Q: What does r2SCAN+rVV10 give for the reaction B-O + NH3 → B-NH2 + H-O of one molecule with one B-O bond in borophosphosilicate glass with three B and two P to 14 Si (modelled as Si28B6P4O75) (lowest found in a search over such bonds) (remark: this method missed its lab check on reaction energies; the glass is a bond-switching model)?
A: The reaction energy relative to the gas-phase molecule and the pristine glass (negative = exothermic) is -0.76 eV.

Task: estimate the HSE06-D3(BJ)//r2SCAN+rVV10 result for the reaction N-H* + Ru(EtCp)2 → N-Ru(EtCp)* + EtCpH (Ru(EtCp)2 = bis(ethylcyclopentadienyl)ruthenium) on amorphous Si₂N₂O functionalized with NH₂ at 1.7/nm², OH at 3.4/nm² and NH at 3.4/nm² (surface cell area 1.18 nm²) (remark: not checked against measurements; its edge-sharing tetrahedra may be unusually reactive; one patch of a glass that a learned potential made; the slab has a lower form).
Answer: adsorbed-product state energy with respect to the isolated reactants 0.76 eV, overall reaction energy, separated reactants to separated products 2.52 eV, ΔE, separated reactants → separated products, annealed surface 2.08 eV and byproduct desorption energy, E_des 1.76 eV

Q: What does HSE06-D3(BJ)//r2SCAN+rVV10 give for the etch step Cl2(g) → Cl (on 1 N) + Cl (on 1 Si), with the surface's N-Si parted (Cl2 breaking its Cl-Cl bond) on bare β-Si3N4(10-10) (1.32 nm² cell) (remark: not checked against measurements)?
A: The energy of the product state with respect to the non-interacting reactants is -4.07 eV.

Q: What does optB88-vdW//rev-vdW-DF2 give for the bond-breaking step that turns adsorbed CH₃I into adsorbed CH₃ plus iodine adatom on Ni/Si-terminated NiSi(111) (remark: not checked against measurements)?
A: The reaction energy relative to isolated adsorbed species, without coadsorbate interactions is -2.19 eV.

Task: estimate the r2SCAN+rVV10//rev-vdW-DF2 result for the reaction B2* → 2 B* on Al-terminated γ-TiAl(110) (remark: not checked against measurements; the slab's lower magnetic state isn't used).
Answer: reaction energy relative to isolated adsorbed species, without coadsorbate interactions 0.86 eV

Task: estimate the rev-vdW-DF2 result for SiH₂Cl₂* → SiHCl₂* + H* on Cl-precovered Co/Si-terminated CoSi(100) (8.5 Cl/nm²) (supercell area of 1.17 nm²) (remark: not checked against measurements; the surface itself rearranges; it may split as it lands; the layer rearranges into a higher form than its reference, and a lower one may exist; the products may have a lower form, or attract).
Answer: reaction energy relative to isolated adsorbed species, without coadsorbate interactions 1.04 eV

Q: What does optB88-vdW//rev-vdW-DF2 give for NH₂NH(a) → NH₂(a) + NH(a) on the rhodium (211) surface (remark: not checked against measurements)?
A: The reaction energy relative to isolated adsorbed species, without coadsorbate interactions is -1.55 eV.

Q: What does r2SCAN+rVV10 give for the reaction Al-O + H2O → Al-OH + H-O of one molecule with one Al-O bond in amorphous Al3O3N (at one 1.72 Å bond picked as typical, with the attacked Al bonded to 3 O and 1 N, and the leaving O to 3 Al at angles of 109° and 144° to the bond) (remark: this method missed its lab check on reaction energies; a learned potential made the glass; other bonds change too; the search is unsure in glasses with a metal; the attacked bond doesn't fully break; includes a lasting rearrangement of the glass)?
A: The reaction energy relative to the gas-phase molecule and the pristine glass (negative = exothermic) is 0.84 eV.

Task: estimate the rev-vdW-DF2 result for the reaction SiI3CH3* → CH3* + SiI3* on Cu(111) (remark: not checked against measurements).
Answer: reaction energy relative to isolated adsorbed species, without coadsorbate interactions -0.08 eV

Q: What does r2SCAN+rVV10//rev-vdW-DF2 give for CH₃CNHCH₂(ads) → CH₃CNHCH(ads) + H(ads) on the Ru(10-15) surface (remark: not checked against measurements)?
A: The reaction energy relative to isolated adsorbed species, without coadsorbate interactions is -0.37 eV.

Q: What does rev-vdW-DF2//r2SCAN+rVV10 give for the reaction benzotriazole → C6H5N3* (with its ring open) on bare Mo(110) (1.12 nm² cell) (remark: not checked against measurements)?
A: The adsorbed-product state energy with respect to the isolated reactants is -4.50 eV.

Q: What does PBE0-D3(BJ) on r2SCAN+rVV10 geometries give for the reaction Si-OH + HF → Si-F + H2O of one molecule with one Si-OH bond in Si₃₆O₇₅H₆ model of amorphous SiO₂ with a 1:6 OH-to-Si ratio (single site chosen for low TS energy, bond length: 1.62 Å, attacked Si coordination: 4 O, leaving O coordination: 1 H + 1 Si, bond angle at that O: 118°) (remark: the same calculation in r2SCAN+rVV10 missed its lab check on reaction energies; the glass is a bond-switching model)?
A: The E(reacted glass) + E(gas-phase by-product) − E(pristine glass) − E(gas-phase reactant) is -0.26 eV.